Computed values

TlO$_4$Cl (space group F-43m), under biaxial strain of +2.25% in the (110) plane, other dimensions fixed; PBE (remark: doubtful); directional harmonic mean hole mass ⟨1/m$_h$*⟩⁻¹ 3.750 m0
TiNbGe$_4$ (space group F222), (001)-plane biaxial strain: -4.5%; PBEsol; V/N 15.2 Å^3/atom
MgZn$_2$S$_2$Se (space group Imm2); PET-MAD-S 1.6 (machine-learned potential); minimum optical phonon frequency ω$_{min}$ at the Γ point (imaginary modes negative) 80.95 cm⁻¹
TaMnGa$_2$ (space group Cmmm); r2SCAN; calculated electronic band gap 0.00 eV